DFT results

Compound  Space group  Case  Functional  Remark  Result
MgZrNi2  P4/mmm, No. 123  -  r²SCAN  -  lattice constant a 4.446 Å; unit-cell edge length c 3.044 Å; ρ_calc 6.426 g/cm³; average nearest-neighbor distance 2.694 Å; mean separation ⟨d⟩ between zirconium and its 14 closest neighbors 2.873 Å
Sc2InAl2N5  I4mm, No. 107  point defect Ti_Sc (site 2 of 2), 1 out of 10  r²SCAN  doubtful: the cells may differ in a second way, such as a distortion that only some of them made, so their differences needn't come from the stated change  lattice constant a 3.131 Å; unit-cell edge length c 21.82 Å; mean dopant-site bond length (CN = 6) 2.224 Å; volume change per atom 0.705 %
Ca2HfPt7P3  I-4m2  -  r²SCAN  -  lattice constant a 4.049 Å; unit-cell edge length c 27.26 Å
CoCuIn  Cmcm, No. 63  point defect Ga_In, 1 out of 8  GGA-PBEsol  -  lattice constant a 4.040 Å; b 8.297 Å; unit-cell edge length c 4.996 Å; mean dopant-site bond length (CN = 15) 2.858 Å; volume change per atom -1.854 %